Simulation summary

Compound; Symmetry; Case; Method; Result; experimental value
Al3AsSb2; P3m1; -; LAK; softest optical mode frequency at q = 0 (negative if unstable) 53.41 cm^-1; -
ZnO; -; (0001) in-plane biaxial strain of +2%; PBEsol on HSE06 bands+SOC; "electron mobility averaged over all directions at room temperature 299.6 cm² V⁻¹ s⁻¹; μn (∥ strain plane, avg., 300 K) 332.9 cm² V⁻¹ s⁻¹; electron mobility perpendicular to the strained plane at room temperature 232.8 cm² V⁻¹ s⁻¹"; unstrained ZnO (wurtzite, P63mc): electron mobility = 200 cm²/(V s) (bulk)
bcc In; -; -; rSCAN; electronic density of states near the Fermi level (within about 0.4 eV) 0.460 states/eV per atom; -
Na2Te; Fm-3m; -1.6% biaxial strain in the (001) plane; PET-OMat-S (machine-learned potential); "E_strain 1.743 meV atom⁻¹; half-trace of the in-plane stress tensor (compression negative) -0.559 GPa"; -